First-principles data

At the HSE06 level, monoclinic Ag2LaSbTe3S [Pm] shows a formation energy per atom of -0.7 eV per atom.
At the WC level, orthorhombic AgAlTe2 [Amm2] (remark: doubtful: it includes the strain energy of another functional's geometry) shows a formation energy per atom of -0.1 eV per atom.
According to SOGGA, monoclinic La2CuP2O [C2/m] (remark: doubtful: it includes the strain energy of another functional's geometry) has a formation energy per atom of -1.8 eV per atom.
At the rVV10 level, rhombohedral BiSbSeTe2 [R3m] shows a formation energy per atom of -0.2 eV per atom.